First-principles data

According to hybrid DFT (HSE06), N on O's site with added F near the interface of amorphous Al2O3 on amorphous InGaZnO4 (2.5 Å into the amorphous InGaZnO4 from interface 1) (remark: one site in one model; this method missed its lab check) has an isotropic 14N hyperfine splitting constant of the atom bearing the most spin density, in the +2 charge state of 25.8 MHz.

At the hybrid DFT (HSE06) level, N on O's site with added F near the interface of amorphous SiO2 on amorphous InGaZnO4 (model 2) (6.4 Å into the amorphous InGaZnO4 from interface 1) (remark: one site in one model; this method missed its lab check) shows an isotropic 14N hyperfine splitting constant of the atom bearing the most spin density, in the +3 charge state of 47.1 MHz.

According to hybrid DFT (HSE06), V_O with added N near the a-Al2O3/a-InGa3Zn2O8 interface (0.7 Å into the amorphous Al2O3 from interface 1) (remark: one site in one model; this method missed its lab check) has an isotropic 14N hyperfine splitting constant of the atom bearing the most spin density, in the 0 charge state of 21.3 MHz.